First-principles data

DFT-LDA gives trigonal In2SrH2 in P-3m1 an elastic stiffness constant C33 of 51.55 GPa, an elastic stiffness constant C44 of 33.37 GPa, a Hill-averaged Poisson ratio of 0.210, a polycrystalline longitudinal elastic wave velocity vl of 3.854 km/s, a speed of sound (shear waves, polycrystal) of 2.334 km/s and a Debye temperature ΘD from the average sound velocity of 293.6 K.